Calculated properties

At the r²SCAN+U level, Sr(VO)2(PO4)2 [#43] shows a formation energy of -2.7 eV per atom.
According to r²SCAN, CoSn [#129] has a formation energy of 0.3 eV per atom. As measured, CoSn (P6/mmm) has a formation enthalpy of -30.1 kJ/mol (298 K).
According to r²SCAN, Zr3MoN6 [#31] has a formation energy of -1.2 eV per atom.
According to r²SCAN, Al2Ge [Pmma] has a formation energy of 0.2 eV per atom.
At the r²SCAN+rVV10 level, Co2SnBr6 [I4mm] shows a formation energy of -0.5 eV per atom.
At the r²SCAN level, MnAl2Si [P63/mmc] shows a formation energy of -0.2 eV per atom.
At the r²SCAN level, SrMg2Ge [#129] shows a formation energy of -0.3 eV per atom.
At the r²SCAN+rVV10 level, HfC2O5 [#1] shows a formation energy of -2.1 eV per atom.
At the r²SCAN level, bismuth niobate [#143] shows a formation energy of -2.2 eV per atom.
At the r²SCAN+U level, Mg7VO8 [#166] shows a formation energy of -2.9 eV per atom.
According to r²SCAN, TlAgSe [#129] has a formation energy of -0.3 eV per atom. In experiments on TlAgSe (phase not stated), the formation enthalpy is -74.3 kJ/mol (298 K, EMF).
At the r²SCAN level, Ca3RuCu2 [#11] shows a formation energy of 0.0 eV per atom.
According to r²SCAN, Pd2AuGaO5 [#164] has a formation energy of -0.8 eV per atom.
According to r²SCAN+rVV10, Bi4O5S [#60] has a formation energy of -1.2 eV per atom.
At the r²SCAN+U+rVV10 level, CoSbF6 [#2] shows a formation energy of -2.4 eV per atom.
According to r²SCAN, Mn3NiH [#115] has a formation energy of -0.1 eV per atom.
At the HSE level, Mo5O12 [#60] shows a formation energy of -1.9 eV per atom.
According to r²SCAN, Sm5Ni3C [#63] has a formation energy of -0.3 eV per atom.
At the r²SCAN level, Pt2Au2IrO5 [#6] shows a formation energy of -0.5 eV per atom.
According to r²SCAN, Sc5Ni2Bi [#140] (without spin polarization) has a formation energy of -0.5 eV per atom.
According to r²SCAN+rVV10, NiMnS2 [#187] has a formation energy of -0.8 eV per atom.
At the r²SCAN+rVV10 level, RuTa2O7 [#14] shows a formation energy of -2.5 eV per atom.
According to r²SCAN, Pt3RhO5 [#1] has a formation energy of -0.6 eV per atom.
According to r²SCAN, Y3Rh2Sb3 [I4/mmm] has a formation energy of -1.1 eV per atom.